| Formula | Symmetry | Case | Functional | Result |
|---|---|---|---|---|
| VBa₃O₅ | I4/mcm, No. 140 | K_Ba center (10-fold site), site fraction 1/12 | SCAN+rVV10 | net magnetic moment of the simulation cell (spin only) 3 Bohr magnetons; maximum spin magnetic moment on a single atom 0.866 Bohr magnetons |
| ZnCuRhY₃Mg₃ | P3, No. 143 | neutral V_Y center, 27-atom host supercell | optB88-vdW | near-Fermi-level density of states (DOS, window half-width ≈ 0.4 eV) 0.747 states/eV per atom |